According to r2SCAN, tetragonal Ca2MnPt4Ga3 (P-4m2) has a V_zz at the Ca nucleus of 1.21 ×10²¹ V/m², a η of the EFG at Ca of 0.11, a magnitude of the Ca quadrupole coupling constant of 1.19 MHz, a highest ν_NQR(Ca) of 0.256 MHz, a V_zz at the Mn nucleus of 0.80 ×10²¹ V/m² and a η of the EFG at Mn of 0.00.
At the r2SCAN level, C14 Laves phase LuRu2 shows a V_zz at the Lu nucleus of -0.38 ×10²¹ V/m², a η of the EFG at Lu of 0.00, a magnitude of the Lu quadrupole coupling constant of 32.5 MHz and a highest ν_NQR(Lu) of 6.96 MHz.
At the r2SCAN level, potassium electro-sodalite (K4Al3Si3O12) shows a V_zz at the K nucleus of 1.56 ×10²¹ V/m², a η of the EFG at K of 0.00, a magnitude of the K quadrupole coupling constant of 2.27 MHz, a highest ν_NQR(K) of 1.14 MHz, a V_zz at the Al nucleus of -0.31 ×10²¹ V/m² and a η of the EFG at Al of 0.00.
According to r2SCAN, rhombohedral Sc2Co2Zn15 (R-3m) has a V_zz at the Sc nucleus of -0.33 ×10²¹ V/m², a η of the EFG at Sc of 0.05, a magnitude of the Sc quadrupole coupling constant of 1.75 MHz, a highest ν_NQR(Sc) of 0.375 MHz, a V_zz at the Co nucleus of 1.27 ×10²¹ V/m² and a η of the EFG at Co of 0.30.